Task: estimate the PBEsol result for AgAu5In4Sb4 in #2 (ε_biax = +0.5% in the (100) plane).
Answer: atomic volume 23.6 Å³ per atom

Q: What does EV93 give for GeBr4 in #15 (at 8 gigapascals) (remark: doubtful)?
A: The harmonic average of the effective mass of holes over crystal directions is 0.715 mₑ.

Q: What does HSE06 give for InGaPSb in #47?
A: The mean density of states in a window of roughly ±0.2 eV centred on E_F is 0.386 states/eV per atom and the average band velocity magnitude at E_F is 10.13 10⁵ m/s.

Task: estimate the MS1 result for ReCo3 in #194 (using the ReIr3 cell parameters).
Answer: spin polarisation in the vicinity of the Fermi level 0.05 % and max. atomic spin moment m_s 1.766 μB

Q: What does r2SCAN give for Sr3Ta2O8 in #166 (+2% strain along [1-100], no Poisson relaxation)?
A: The strain-induced change in total energy is 1.737 meV atom⁻¹ and the axial stress under uniaxial loading (tensile positive) is 2.034 GPa.

Task: estimate the r2SCAN result for In4GeS3 in #139 (at 1 gigapascals).
Answer: ΔV/V_0 -1.415 %

Q: What does LDA+U give for C20H14MnS10 in #2 (remark: doubtful)?
A: The atomic volume is 12.0 Å³ per atom.

Q: What does r²SCAN+D3(BJ) give for α-As2Te3 (ε_biax = -2.4% in the (100) plane)?
A: The strain-induced change in total energy is 9.484 meV atom⁻¹ and the avg. in-plane stress (+ = tension) is -2.227 GPa.